chalcostibite copper antimony disulphide (Pnma) / r2SCAN+rVV10 / highest zone-center phonon frequency with LO-TO splitting: 348 1/cm
zinc-blende BP (F-43m) / HSEsol / highest zone-center phonon frequency with LO-TO splitting: 855 1/cm / longitudinal optical phonon frequency at the Γ point: 855 1/cm; vs measured: zone-centre LO phonon = 829 cm⁻¹ (zincblende)